Within r2SCAN meta-GGA, tetragonal Sc2HfZnN (space group P4/mmm) is found to have an absorptive part of the interband relative permittivity at 3 eV of 15 and an absorptive part of the interband relative permittivity at 5 eV of 5.3.